hybrid DFT (HSE06) predicts that beryllium hydride (BeH2) (No. 122) has a formation energy per atom of -0.1 eV/atom. Experimentally, BeH2 (phase not stated) has a formation enthalpy of -19.3 kJ/mol. r2SCAN+rVV10 predicts that a PaCu2Te3(023) slab (No. 63) has an E_surf of 0.8 J/m^2. r2SCAN+rVV10 predicts that Zn4BaSe5 (No. 115) has a G of 29 GPa and an E-modulus of 75 GPa. DFT (r2SCAN) gives W5Nb3Ti2Si8N22 (No. 187) a variation of reflectance R with polarisation at 555 nm of 1 points.